Simulation summary

Formula, System, Functional, Remark, φ_Bn at the interface where P points from the electrode into the film [eV], Electron barrier Φ_e at the interface with positive bound polarization charge [eV], Schottky barrier for holes Φ_Bp (P away from the contact) [eV], Depth of the valence-band maximum below the electrode Fermi level (P toward the interface) [eV]
"Mo/o-Hf₀.₅Zr₀.₅O₂/Mo stack in short circuit ((001)-oriented Pca2_1 film, (110)-oriented metal)", "8 cation planes thick, ordered alloy, bcc Mo strained to fit the film, abrupt single-domain model, polarization counted from cubic fluorite, with Ti in place of the metal of the electrode's first plane at its top interface, polarized toward the top interface", PBEsol with a finer k-mesh on r2SCAN+rVV10 geometries, "the same calculation in HSE06 missed its lab check; a band edge is near the Fermi level in r2SCAN+rVV10, so carriers may spill into the film; electrons in the film probably pin an interface's barrier", 1.25, 0.26, 2.76, 3.75